{"compound": "copper gold arsenide (CuAu5As2)", "space_group": "I4/mmm", "method": "HSE06", "remark": "doubtful: it includes the strain energy of another functional's geometry", "ΔE_mix vs. Pm-3m Cu3As and Pm-3m Au3As [meV per atom]": -4.260}